| formula | space group | case | method | result |
|---|---|---|---|---|
| La2W2O9 | P-1 | (100) surface, ending in half a plane of O over half a plane of O and O, from the bulk band edges | r²SCAN | ionization potential 7.43 eV |
| (100) CuScSnSeS₂ surface | Cmcm | top layer CuScSnSeS₂, then CuScSnSeS₂ | r²SCAN | tensile surface stress averaged over directions 0.4 N/m |
| Ca0.5Sr0.5Rh2Ge2 | I4/mmm | random alloy | r²SCAN | formation energy -0.85 eV/atom |
| tungstenite (WS₂) | P6₃/mmc | interstitial Si atom, at the defect's most favorable μ limit | r²SCAN+rVV10 with HSE06 band edges | formation energy with Fermi level at valence band top (charge +2) 2.67 eV; formation energy with Fermi level at valence band top (charge +1) 3.49 eV; formation energy with Fermi level at valence band top (charge -1) 5.79 eV; formation energy with Fermi level at valence band top (charge -2) 6.63 eV |